{"compound": "zircon-type HfSiO₄", "system": "P_Si-Ti_Hf complex, charge -2, spin 1/2, about C1 symmetry, nucleus: P with 3 O at 1.56 to 1.59 Å and 1 Si at 2.30 Å, part of the defect, 2.95 Å from the atom with the most spin", "method": "DD-PBE0 on HSE06 geometries", "remark": "the isotropic part lacks core polarization", "isotropic ³¹P hyperfine coupling constant [MHz]": 0.81, "³¹P anisotropic hyperfine coupling constant b (A∥ = a + 2b) [MHz]": 1.07}
{"compound": "GaP", "system": "Ga_P defect, charge 0, spin 1, about C3v symmetry, nucleus: P with 4 Ga at 2.36 to 2.37 Å, 3.86 Å from the atom with the most spin, mean of 6 alike", "method": "HSE06 hybrid DFT", "remark": "the ground state is unsure; the isotropic part lacks core polarization", "isotropic ³¹P hyperfine coupling constant [MHz]": 33.8, "³¹P anisotropic hyperfine coupling constant b (A∥ = a + 2b) [MHz]": 11.6}
{"compound": "4H-SiC", "system": "P_C-P_Si complex, 4H polytype, charge +1, spin 1/2, on the hexagonal site of C and the quasi-cubic site of Si, about Cs symmetry, nucleus: P with 3 Si at 2.15 to 2.17 Å and 1 P at 2.20 Å, part of the defect, 2.2 Å from the atom with the most spin", "method": "PBEsol on HSE06 geometries", "remark": "this charge is never the stable one; the isotropic part lacks core polarization; in a test radical the isotropic part was over 25% off the all-electron value", "isotropic ³¹P hyperfine coupling constant [MHz]": 335, "³¹P anisotropic hyperfine coupling constant b (A∥ = a + 2b) [MHz]": 17.7}
{"compound": "InP", "system": "Ge_P defect, charge 0, spin 1/2, about C1 symmetry, nucleus: P with 4 In at 2.56 to 2.58 Å, 4.19 Å from the atom with the most spin", "method": "r2SCAN on HSE06 geometries", "remark": "sensitive to the k-mesh; the isotropic part lacks core polarization", "isotropic ³¹P hyperfine coupling constant [MHz]": 43.7, "³¹P anisotropic hyperfine coupling constant b (A∥ = a + 2b) [MHz]": 25.0}